Simulation summary

Within Boltzmann equation in PET-OMat, on a structure that the potential relaxed and DFT didn't, Mg8Ni3Mn2O13 (P-1) (temperature: 300) is found to have a MLIP-BTE ⟨κ_lat⟩ at 300 K of 10.43 W m⁻¹ K⁻¹, a lattice thermal conductivity along the most conductive direction at 300 K from the Boltzmann transport equation with a machine-learned potential of 11.27 W m⁻¹ K⁻¹, a min. principal κL (300 K, BTE, MLIP) of 9.78 W m⁻¹ K⁻¹, a κL anisotropy (max/min) at 300 K from the phonon BTE with an ML potential of 1.15, an average isotopically pure lattice thermal conductivity at 300 K (BTE, machine-learning potential) of 10.61 W m⁻¹ K⁻¹ and a phonon ⟨Γ/ω⟩ at 300 K (MLIP, BTE) of 1.40 %.
SnGe2Te3 (P3m1) was studied in HSE, where its calculated energy gap equals 0.63 eV.